{"compound": "clean molybdenum (110) versus OH-terminated amorphous SiO₂ (4.1 OH/nm²)", "system": "initial uptake of bis(cyclopentadienyl)dihydridomolybdenum after the inhibitor (dimethylamino)trimethylsilane (100 Pa; a full layer wherever it stays), partial pressure of the precursor: 10 Pa", "method": "transition-state theory on optB88-vdW//r2SCAN+rVV10 (no better than guessing on published processes)", "remark": "r2SCAN+rVV10 missed its lab check on sticking probabilities; first steps on ideal surfaces, not a film's selectivity; one patch of a glass that a learned potential made; the slab has a lower form; this approach missed its lab check on selectivity; uptake on Mo(110) is rough; uptake on SiO2 is rough", "decadic logarithm of the uptake rate ratio r(Mo(110))/r(SiO₂) at 150 °C": 31.4, "decadic logarithm of the uptake rate ratio r(Mo(110))/r(SiO₂) at 250 °C": 25.3}